Computed values

| crystal | space group | functional | result |
|---|---|---|---|
| Y₃UO₇ | Cmcm, #63 | r2SCAN+U | cell volume per atom 14.1 Å³/atom |
| NbRh2Au | Pmmn | r2SCAN | interband contribution to ε_2 at 3 eV 30; interband contribution to ε_2 at 5 eV 8.7 |
| Li₂PbPuCl₈ | P-1, #2 | r2SCAN+U | energy above the hull (EAH) 30 meV/atom; density 3.63 g cm⁻³ |
| La2Pd4Ge3Si | P-4m2 | r2SCAN | per-atom electron population of the occupied La(5d) states 2.1; band center ε_5d − E_F of occupied La states -2.51 eV; per-atom electron population of the occupied La(4f) states 0.2; band center ε_4f − E_F of occupied La states -1.99 eV; per-atom electron population of the occupied Pd(4d) states 9.2; band center ε_4d − E_F of occupied Pd states -3.70 eV |
| Ba₂LaNpS₆ | P2₁/c, #14 | HSE06 | theoretical electronic band gap 1.84 eV |
| BaMn₃Fe₃O₁₁ | Cmcm, #63 | r2SCAN+U | effective mass of electrons along the crystallographic a axis 3.1 mₑ; electron effective mass along b 3.9 mₑ; electron effective mass along c 4.0 mₑ |
| Ba3BiRu2O9 | P-3m1 | HSE06 | theoretical electronic band gap 0.00 eV |
| HfIrGe | P-62m | r2SCAN | reflectance at 450 nm 47 %; reflectance at 550 nm 44 %; reflectance at 633 nm 48 %; reflectance at 650 nm 48 % |